Simulation summary

Task: estimate the HSE06 with spin-orbit coupling result for cubic Pd₂O (palladium(I) oxide) (Pn-3m).
Answer: HSE06+SOC band gap 0.00 eV and topologically nontrivial band gap calculated with HSE06 0.00 eV

Task: estimate the HSE06 with spin-orbit coupling result for trigonal Li₃LaBi₂ (P-3m1).
Answer: HSE06+SOC band gap 0.00 eV, signed inversion gap at the HSE06 level (positive if normal, negative if inverted) 0.58 eV and topologically nontrivial band gap calculated with HSE06 0.00 eV

Task: estimate the HSE06 with spin-orbit coupling result for cubic NbNiTl (F-43m).
Answer: HSE06+SOC band gap 0.17 eV and signed inversion gap at the HSE06 level (positive if normal, negative if inverted) -0.17 eV

Q: What does HSE06 with spin-orbit coupling give for hexagonal KAuPo (P6₃/mmc)?
A: The HSE06+SOC band gap is 0.61 eV and the topologically nontrivial band gap calculated with HSE06 is 0.00 eV.